| Compound | Space group | System | Theory | Remark | Result |
|---|---|---|---|---|---|
| 4H-CSi | - | O–Ga defect pair (O_C–Ga_Si), 4H, q = 0, C1 defect symmetry | HSE06 at r2SCAN's lattice | - | mean distance from O to 2 Si neighbours (for the defect's O) 1.768 Å |
| CoSi2 | #225 | cleavage fracture on a (111) plane decorated with Cr_Co substitutional defects, C1 fluorite type, Cr density 2.05 nm⁻² (1/4 planar primitive cells), cell kept neutral, split between atomic planes 1.53 Å apart, Si as the outermost layer on each side | r2SCAN | - | traction (at a rigid opening of 0.25 Å) 26.4 GPa; traction (at a rigid opening of 0.45 Å) 29.7 GPa; traction (at a rigid opening of 0.65 Å) 26.9 GPa; traction (at a rigid opening of 0.9 Å) 20.9 GPa; traction (at a rigid opening of 1.4 Å) 8.61 GPa; traction (at a rigid opening of 2.2 Å) 1.97 GPa |
| bare Al(111) surface | - | Ta atom (in Cl4Ta; bonded to 4 Cl, and to 4 Al of the surface) of the adsorbed product of the step TaCl5 → TaCl4* + Cl*, surface coverage 0.91 nm⁻² | r2SCAN ΔSCF on r2SCAN+rVV10 geometries | its lab check passed, but had no case like this; its calibration, in a metal, may not carry over; the product may have lower forms; less sure for a transition metal in a compound | core-level Ta 4f7/2 binding energy (from the Fermi level, calibrated to one measured line) 23.86 eV |
| one Nb atom filling a monovacancy 1.9 Å beneath the Pd(100) surface | - | - | r2SCAN+rVV10 on rescaled rev-vdW-DF2 geometries | the same calculation in rev-vdW-DF2 missed its lab check on pure metals | substitution energy (Nb taken from solid Nb, Pd returned to solid Pd) -3.19 eV; segregation energy (from the like site 3.9 Å deep, negative if this site is favored) -0.21 eV |
| a-InZnO (In:Zn = 1:3) | - | O atom (bonded to 2 In and 2 Zn; 3.39 Å from the defect) at an O vacancy holding one H (charge +1; as H on metal; the missing O was bonded to 3 In and 1 Zn; nearest metals In at 2.0 Å, In at 2.3 Å, Zn at 2.6 Å, In at 2.7 Å and In at 3.6 Å) | r2SCAN | such values missed their lab check; a learned potential made the glass | quadrupole coupling C_Q of ¹⁷O 2.61 MHz; field-gradient asymmetry η 0.69 |
| [Co(C3H2O4)2(H2O)2]⁻ dissolved in water | - | octahedral, singlet, ligand bound by 4 carboxyl O; ligand, in any protonation state: malonate | B3LYP-D4/C-PCM with no outer waters | - | shortest bond length from Co to the ligand's carboxyl O 1.869 Å; longest bond length from Co to the ligand's carboxyl O 1.889 Å; bond length from Co to water 1.979 Å |
| one Pb atom on free-standing monolayer 1T-SnS2 with one S vacancy in the upper face | - | - | HSE06+rVV10 on r2SCAN+rVV10 geometries | not checked against measurements | barrier to pass through the sheet from where it lands (from above) 2.05 eV; barrier to pass through the sheet from where it lands (from below) 1.98 eV |
| WOF4/WSi2(112) adsorption system (tetragonal phase, Si-terminated, 14.5 Si/nm² preadsorbed) | - | in-plane cell area 1.24 nm² | rev-vdW-DF2 | an adsorbed state may be short-lived; the search may have missed a lower arrangement of the layer | shortest bond from adsorbate W to surface Si 3.05 Å; longest W-F bond length within the adsorbate 1.89 Å; W-O bond length within the adsorbate 1.70 Å |
| argutite (GeO2) | - | Ca_i migration, path: the lowest for long-range travel along one line, charge +2 | HSE06 | not checked against measurements | migration barrier 0.40 eV |
| aqueous cleavage of the Si-H bond of SiH(CH3)2-H (a cluster model of hydrogen-rich SiC or SiCO) by water | - | +3 explicit H2O, pure H2O, direct, no adduct | r2SCAN-D4/SMD//B3LYP-D4 | this method missed its lab check | Gibbs energy of the reactant complex relative to the separated reactants (25 °C) 20.8 kJ/mol; Gibbs energy of the transition state relative to the separated reactants (Si-O forms, Si-H breaks and 4 H transfers, 25 °C) 129.5 kJ/mol; Gibbs energy of the product complex relative to the separated reactants (25 °C) -59.8 kJ/mol |
| a free-standing (101) film of 8 cation layers cut from polar orthorhombic (Pca21) HfO2 | - | polar axis c, with 3 NH3 taken up on each face per 36 Å² cell | r2SCAN+rVV10 | not checked against measurements; includes the effect of the field from its faces' net charge; the bare film is only metastable; it may have no barrier to the lower form; only metastable | energy change from the bare film (per NH3 taken up, negative if favorable) -1.217 eV |
| wurtzite Al0.67Sc0.33N doped with 16.7% Y on the cation sites | - | (0001) film, biaxial strain ε = +2%, one Al24Sc16Y8N48 quasirandom cell, lowest-lying unconstrained +P to −P path found, 48 f.u. | PBEsol | not checked against measurements | switching barrier 24.9 meV per formula unit |